Within PBE, tetragonal CaKP (P4/nmm, no. 129) is found to have a V/N of 31.7 A^3/atom.